DFT results

crystal, space group, theory, minimum Au–Si interatomic distance [Å], minimum Au–Ga interatomic distance [Å], minimum Ba–Au interatomic distance [Å]
GaAu₆Ba₂Si, "Fm3̄m, No. 225", DFT-r2SCAN, 2.45, 2.54, 3.52